First-principles data

1. CuAl2 in I4/mcm, randomly placed P atoms on Al sites, 6.2 per 100 lattice sites, or 9% of the Al sites: PBEsol shortest P–P distance 2.42 Å, closest P···Cu contact 2.37 Å, closest P···Al contact 2.45 Å, shortest Cu–Cu distance 2.38 Å, closest Cu···Al contact 2.46 Å, shortest Al–Al distance 2.62 Å